Computed values

Q: What does LDA give for HfTiN2 (P-6m2)?
A: The heat of formation is -2.0 eV/atom.

Q: What does TPSS give for VZr2N3 (Immm) (remark: doubtful: it includes the strain energy of another functional's geometry)?
A: The heat of formation is -1.5 eV/atom.

Q: What does revPBE give for OsSr2GeO6 (Fm-3m)?
A: The heat of formation is -1.7 eV/atom.

Task: estimate the rev-vdW-DF2 result for Sn2S3Se (P3m1).
Answer: heat of formation -0.5 eV/atom